Calculated properties

formula & space group & system & functional & net magnetization [μ_B/atom] \\
\hline
TaNbMn2Ni4 & P4/mmm, #123 & periodic 1/1 multilayer & r²SCAN & 0.71 \\